Simulation summary

At the RPBE//rev-vdW-DF2 level, breakdown of CHCHCCHC already adsorbed on iridium (100) into CHCCHC* and CH* shows a forward activation barrier from the adsorbed reactant of 1.24 eV.

According to PBE0-D3(BJ)//ωB97X-D3(BJ), the GeF⁺ + hmds + 2 e⁻ channel of gas-phase electron-impact ionization of GeF(hmds) (hmds: bis(trimethylsilyl)amido) (remark: not checked against measurements) has a 0 K thermochemical limit for the reaction of 11.51 eV.

According to r2SCAN on r2SCAN+rVV10 geometries, a C atom (in C6H18N3Si; bonded to 3 H and N; 3.3 Å above the adsorbate-free surface's top heavy atom) of reacted SiH(NMe2)3 (split into C6H18N3Si (on Pd) and H (on Pd)) on bare Pd(111) (coverage 0.95 per nm²) (remark: other products may be lower) has a Bader charge on C in the ground state of 0.39 e, a final-state partial charge on C from Bader analysis, including the charge of the core hole of -0.77 e and an extra electrons in the adsorbate's Bader volumes with the core hole relative to the ground state (overestimate of charge transfer) of 0.52.

At the binary-encounter-Bethe (BEB) theory on Hartree-Fock orbitals with an ωB97M-V threshold level, gaseous AlMe2(OAc) (name: (acetato)dimethylaluminium) (remark: this method missed its lab check) shows a maximum total EI cross section of 15.1 Å².

According to HSE06-D3(BJ)//r2SCAN+rVV10, the reaction O-GaMe2* + OH → O-GaMe(CH2)* + H2O (hydrogen abstraction by a radical; following O-H* + GaMe3 → O-GaMe2* + CH4; the grafted Ga is bonded to one O and one OH of the surface) on α-cristobalite SiO2(101) with 4.9 single silanols per nm² (1.63 nm² cell) (remark: not checked against measurements; no other adsorption site was searched) has an initial-state adsorption energy ΔE_ads (negative if energetically favourable) of -0.54 eV.

At the level of a mean-field microkinetic model on r2SCAN+rVV10//rev-vdW-DF2 (worse than guessing on published processes), thermal ALD of W on W(110) with a WCp2H2 half-cycle then a H2O2 half-cycle (doses: 10 Pa for 2 s then 100 Pa for 10 s, with 5 s purges) (remark: this model missed its lab check; the precursor already loosens a ligand as it lands; the model has no sink for the precursor's carbon, so any that stays limits growth; saturation is unsure, as dense layers rebuild the surface; self-limited growth) shows a net GPC (W, 400 °C) of 1.8 atoms/nm².

At the rev-vdW-DF2 level, an ordered monolayer of C6H6O (R-OH → RO* + H*, R = phenyl, H* on a surface anion) on unmodified ZrO2(001) in the monoclinic phase (remark: not checked against measurements; the surface may rebuild to a lower form; a small difference, which magnifies errors) shows a reaction energy per additional molecule as coverage goes from 2.48 to 3.73 nm⁻² (negative if favourable) of -1.9 eV.

At the LAK on r2SCAN geometries level, a Ga atom (neighbours O at 1.83, 1.85, 1.86, 1.93 and 2.31 Å; nearest metal Ga at 2.94 Å; 1.93 Å from the defect) at an O vacancy (charge +2; the missing O was bonded to 3 Ga; nearest metals Ga at 1.9 Å, Ga at 2.2 Å, Ga at 2.9 Å, Ga at 3.0 Å and Ga at 3.2 Å) in glassy Ga2O3 (remark: such values missed their lab check; a learned potential made the glass; includes a lasting rearrangement of the glass) shows a nuclear quadrupole coupling constant C_Q of ⁷¹Ga of 19.2 MHz and an asymmetry parameter of the nuclear quadrupole interaction of 0.63.

At the DD-r2SCAN level, the Ti_Mg-Li_Mg complex in rock-salt MgO (in its lowest form at each charge) (remark: not checked against measurements) shows a relaxation volume of the defect with charge -1, electron chemical potential at the VBM of 4.3 Å^3 and a relaxation volume ΔV_rel of the -1 charge state, Fermi energy at the conduction band edge of -6.1 Å^3.

At the PBEsol ΔSCF on r2SCAN+rVV10 geometries level, a W atom (in C6O5W; bonded to 6 C) of reacted W(CO)6 (split into C6O5W (on Si and Ti) and O (on Si and Ti)) on clean C54-TiSi2(001) (coverage 0.64 per nm²) (remark: its lab check passed, but had no case like this; the thin slab distorts; the surface is metastable, as it has a lower form; its calibration, in a metal, may not carry over; other products may be lower; less sure for a transition metal in a compound) shows a W 4f7/2 BE (vs. EF, one-point calibration to experiment) of 31.65 eV.

At the harmonic transition-state theory on rev-vdW-DF2 level, the reaction SiCl4* → SiCl3* + Cl* on Si-terminated TaSi2(10-12) precovered with 6.5 Br per nm² (1.53 nm² cell) (remark: this method missed its lab check on clean surfaces' barriers; the barrier may be too high, as the path starts above the reactants' lowest state; the layer rearranges into a higher form than its reference, and a lower one may exist; DFT didn't follow the whole path; may be too fast, as any rise to the separated fragments isn't counted) shows a base-10 logarithm of the forward reaction rate constant in s⁻¹ at 200 °C of -11.6, a base-10 logarithm of the forward reaction rate constant in s⁻¹ at 300 °C of -7.5, a base-10 logarithm of the forward reaction rate constant in s⁻¹ at 400 °C of -4.6 and a log10 of the reactive sticking probability at 300 °C, assuming no blocking by the layer of -20.5.

According to harmonic transition-state theory on optB88-vdW//rev-vdW-DF2, the reaction Ni(tmeda)Cl2* → Ni(CH3N(CH3)CH2CHN(CH3)CH3)Cl2* + H* on Al/Ni-terminated NiAl(110) precovered with 5.5 C2H5 per nm² (1.64 nm² cell, tmeda: tetramethylethylenediamine) (remark: the same calculation in rev-vdW-DF2 missed its lab check on clean surfaces' barriers; the layer has a lower arrangement that the search missed; the layer rearranges into a higher form than its reference, and a lower one may exist; the search may have missed a lower arrangement of the layer; the barrier may be too low, as DFT didn't follow the whole path; only an estimate, as no saddle converged; may be too fast, as any rise to the separated fragments isn't counted) has a base-10 logarithm of the forward reaction rate constant in s⁻¹ at 200 °C of -13.2, a base-10 logarithm of the forward reaction rate constant in s⁻¹ at 300 °C of -8.3, a base-10 logarithm of the forward reaction rate constant in s⁻¹ at 400 °C of -4.9 and a log10 of the reactive sticking probability at 300 °C, assuming no blocking by the layer of -15.2.

According to ωB97M-V//ωB97X-D3(BJ), the gas-phase dissociation Se(NH2)(NHtBu)⁺ → Se(NHtBu) + NH2⁺ (remark: not checked against measurements; the ion is at best metastable) has a dissociation energy at 0 K of 5.91 eV.

According to HSE06-D3(BJ)//r2SCAN+rVV10 with a ωB97M-V cluster correction, the reaction H(g) + NH2* → NH* + H2(g) (abstraction by a radical) at a surface C atom on otherwise H-covered diamond(110) (a neighbouring C bears H, 1.07 nm² cell) (remark: r2SCAN+rVV10 missed its lab check on barriers) has an activation energy with respect to the adsorbed reactant of 0.25 eV, a TS energy vs. separated reactants of 0.31 eV, an Eb,rev referenced to the adsorbed products of 0.70 eV and a ΔE‡_overall, largest rise from any state to a subsequent one, desorption step included of 0.31 eV.

According to HSE06 on r2SCAN+rVV10 geometries, 2H-MoS2 (P63/mmc) with 6.25% of the S atoms replaced by I (2.3×10²¹ cm⁻³) (bulk layered crystal, periodic array of neutral dopants, at the undoped r2SCAN+rVV10 lattice, no spin-orbit coupling) (remark: this method missed its lab check) has a computed ΔEg (undoped host, same electron density, jellium background) of -0.022 eV, a Drude effective mass of the pure host with as many conduction electrons on a homogeneous positive background of 0.768 m_e and an unscreened plasma frequency of the undoped host with the same number of electrons in a jellium background of 2.03 eV.

At the RPBE//rev-vdW-DF2 level, the reaction Pt(CH3)(CO)* → Pt(CO)* + CH3* on Pt(111) (remark: this method puts whole depositions too far uphill) shows an energy of reaction with all species adsorbed separately of -0.15 eV.